According to r2SCAN with spin–orbit coupling, negative charge carriers (e⁻) in rocksalt PSc (remark: The undoped crystal's own electrons and holes change the coefficient by 10 μV/K or more up to 10²¹ per cm³ at 300 K, up to 10²¹ at 600 K and up to 10²¹ at 900 K, and the second set's often at heavier doping and lower temperature too. Those values hang on the overlap, and on giving electrons and holes the same relaxation time. r2SCAN can close a real gap. HSE06 gives these bands no gap) has a highest power factor normalised by the relaxation time at 300 K of 0.73 ×10¹⁰ W/(m K² s), a highest power factor normalised by the relaxation time at 600 K of 2.9 ×10¹⁰ W/(m K² s) and a highest power factor normalised by the relaxation time at 900 K of 6.2 ×10¹⁰ W/(m K² s).